Calculated properties

[r²SCAN] tetragonal LiMg2MnO4 [I-4m2]: Curie temperature = 293 K, mean field temperature = 587 K, Curie Weiss temperature = 587 K, magnon bandwidth = 160 meV
[r²SCAN] Ti5MnRu4 [P4/mmm]: Curie temperature = 448 K, mean field temperature = 811 K, Curie Weiss temperature = 811 K, magnon bandwidth = 404 meV